{"formula": "m-HfO₂(010) clad between W(110) electrode layers", "case": "O atom (bonded to 4 Hf at 2.15 to 2.74 Å; 2.0 Å from the defect's centre; 3.9 Å into the monoclinic HfO2(010) from the electrode's outer plane) at an O vacancy (4.4 Å into the monoclinic HfO2(010) from the electrode's outer plane) in a stack", "xc": "PBEsol ΔSCF on r2SCAN geometries", "remark": "atoms' shifts narrowly missed their lab check; one small model of the interface; a lower structure may be missing; the oxide's binding energies are probably too high", "core-level O 1s binding energy (from the Fermi level, calibrated to one measured line) [eV]": 531.39}
{"formula": "ScAl₇N₈", "sg": "No. 8", "case": "Mo interstitial, alloy with ordered site occupancies", "xc": "DD-RSH-CAM", "remark": "a lower state may be missing; a charge may not be stable; a further charge may be stable; this method missed its lab check", "lowest stable charge [e]": -3}
{"formula": "hydroxylated (0001) surface of wurtzite ZnO with 5.6 bridging OH groups per nm²", "case": "surface O atom (bonded to Zn, and to Si of the adsorbate; 0.1 Å above the adsorbate-free surface's top heavy atom) beside the adsorbed product of the step O-H* + SiH(NMe2)3 → O-SiH(NMe2)2* + HNMe2, at a coverage of 0.92/nm²", "xc": "r2SCAN ΔSCF on r2SCAN+rVV10 geometries", "remark": "its lab check passed, but had no case like this; the slab has an unscreened polarization field; the slab's own field lowers the top's lines by roughly 0.2 eV against the substrate's; the product may have lower forms", "core-level O 1s binding energy (from the vacuum level of the adsorbate-free surface, calibrated to one measured line) [eV]": 533.76, "core-level O 1s binding-energy shift (relative to the substrate's own line) [eV]": 0.48, "initial-state part of the O 1s shift (relative to the substrate's own line) [eV]": -0.07}
{"formula": "bixbyite In₂O₃", "sg": "No. 206", "case": "F incorporated on the O sublattice next to C incorporated on the O sublattice, charge 0, spin 1/2, about C1 symmetry, nucleus: O with 4 In at 2.14 to 2.33 Å, 2.79 Å from the atom with the most spin", "xc": "DD-PBE0 on HSE06 geometries", "remark": "this charge is never the stable one", "isotropic ¹⁷O hyperfine coupling a [MHz]": -43.3, "axial ¹⁷O hyperfine coupling b (A∥ = a + 2b) [MHz]": -15.7, "quadrupole coupling eQVzz/h of ¹⁷O [MHz]": 2.49, "net spin on the atom (in its Voronoi cell) [electrons]": 0.093}
{"formula": "Mg at the Rh/β-Si₃N₄ coincidence phase boundary, (111) plane of Rh against (0001) plane of β-Si₃N₄", "case": "area per solute 1.56 nm², supercell with 25:3 surface cells, rotation angle 30°, in-plane strains in Si₃N₄ of 2% and 2%", "xc": "RPBE", "remark": "the same calculation in r2SCAN missed its lab check; an idealized interface, with no sites tried inside the Si3N4; the fracture surfaces are metastable", "Rice-Wang change in the work of separation per solute atom (negative if embrittling) (solute on the Rh fracture surface) [eV]": 0.06}
{"formula": "gas-phase reaction Al(C₂H₅)₂F + HF → Al(C₂H₅)F₂ + C₂H₆", "xc": "transition-state theory with Eckart tunneling on r2SCAN-D4//ωB97X-D3(BJ)", "remark": "the same calculation in ωB97M-V missed its lab check on rates; overstated, as the saddle lies below the reactants", "log10 of the rate constant in cm³ molecule⁻¹ s⁻¹ (100 °C, high-pressure limit)": -9.4, "log10 of the rate constant in cm³ molecule⁻¹ s⁻¹ (200 °C, high-pressure limit)": -9.8, "log10 of the rate constant in cm³ molecule⁻¹ s⁻¹ (300 °C, high-pressure limit)": -10.3, "log10 of the rate constant in cm³ molecule⁻¹ s⁻¹ (400 °C, high-pressure limit)": -10.6}
{"formula": "RhCl₃ + HN(CH₃)₂ → Rh(N(CH₃)₂)Cl₂ + HCl (protonolysis, gas phase)", "xc": "ωB97X-D3(BJ)", "remark": "a ground state's spin is unsure", "reaction entropy at 298 K and 1 bar [J/(mol K)]": -1.4, "zero-point contribution to the reaction enthalpy [kJ/mol]": -14.9}
{"formula": "pristine Pt(111)", "case": "C atom (in C9H15Pt; bonded to 3 H and Pt; 5.8 Å above the adsorbate-free surface's top heavy atom; one of 2 alike) of the adsorbed product of the step Pt(MeCp)Me3 → C9H15Pt* + H* (Pt(MeCp)Me3 dissociates at a C-H bond of the ring's methyl), at a coverage of 0.94/nm²", "xc": "r2SCAN ΔSCF on r2SCAN+rVV10 geometries", "remark": "not checked against measurements; the program warned about the relaxation's electronic state; the product may have lower forms", "initial-state part of the C 1s shift (relative to C bonded to 3 H and Pt in gaseous Pt(MeCp)Me3, after adding the adsorbate-free surface's work function) [eV]": 2.61}